formula & system & functional & remark & result \\
\hline
aqueous cleavage of the Si-H bond of Si(NH2)3-H (a cluster model of hydrogen-rich nitride or polysilazane) by water & associative pathway in pure water, 3 extra explicit H2O & ωB97M-V/SMD//B3LYP-D4 & this method missed its lab check & electronic energy of the third intermediate relative to the separated reactants (with the bond broken and a new group on the center) -64.5 kJ/mol; ΔEel(TS4, H transfer) vs. separated reactants -48.5 kJ/mol; ΔEel(separated reactants → product complex) -130.1 kJ/mol \\
isolated neutral Mo–Pb diatomic system & lowest potential curve found, separated-atom asymptote set to zero & scalar-relativistic PBE0 & not checked against measurements & energy relative to the separated atoms at R = 0.4 Å 7846.0 eV; energy relative to the separated atoms at R = 0.45 Å 5482.0 eV; energy relative to the separated atoms at R = 0.5 Å 3932.5 eV; energy relative to the separated atoms at R = 0.6 Å 2175.0 eV; energy relative to the separated atoms at R = 0.7 Å 1270.0 eV; energy relative to the separated atoms at R = 0.8 Å 755.4 eV \\
amorphous InGaZnO4 & Zn atom (bonded to 4 O; 3.80 Å from the defect) at an O vacancy (charge 0; the missing O was bonded to 2 Ga and 1 Zn; nearest metals Ga at 1.6 Å, Ga at 1.6 Å, Zn at 2.0 Å, Zn at 3.8 Å and In at 3.8 Å) & DFT-r2SCAN & such values missed their lab check; a learned potential made the glass & electric quadrupole interaction constant C_Q(⁶⁷Zn) -24.3 MHz; ηQ 0.88 \\
clean m-HfO2(-111) & surface O atom (bonded to H and 2 Hf; 0.1 Å above the adsorbate-free surface's top heavy atom) beside reacted H2S (split into SH (on Hf) and H (on O)), coverage 0.76 × 10¹⁴ cm⁻² & PBEsol ΔSCF on r2SCAN+rVV10 geometries & its lab check passed, but had no case like this; other products may be lower & O 1s BE (vs. E_vac of the adsorbate-free surface, one-point calibration to experiment) 537.05 eV; ΔBE(O 1s) vs. the substrate peak 1.40 eV \\